Calculated properties

Task: estimate the r²SCAN result for a Si vacancy with added 3 H near the interface of nitrided SiO2 on 4H-SiC(11-20) (2.2 Å into the 4H-SiC from interface 1) (remark: one site in one model; the defect moves or rebonds away from this site; includes a wider rearrangement of the stack; not checked against measurements).
Answer: binding energy (positive if bound) relative to 3 separate atoms of interstitial H 6.8 Å into the 4H-SiC (Fermi level at mid-gap of 4H-SiC) 12.08 eV